| Compound | Method | TS Al···Br distance (bond cleavage) [Å] | ν‡ (magnitude of the imaginary frequency, fixed slab) [cm-1] | Transition-state net Bader charge of the adsorbate [e] | Zero-point energy correction to the forward activation energy [eV] |
|---|---|---|---|---|---|
| surface reaction AlH(CH$_{3}$)Br* → AlH(CH$_{3}$)* + Br* on the Al-terminated γ-TiAl(110) surface | rev-vdW-DF2 | 3.35 | 39 | -1.29 | -0.01 |
| dissociation of adsorbed AlBrCl into adsorbed AlCl and Br on the Al/Sc-terminated Al$_{3}$Sc(111) surface | rev-vdW-DF2 | 3.20 | 60 | -0.75 | -0.01 |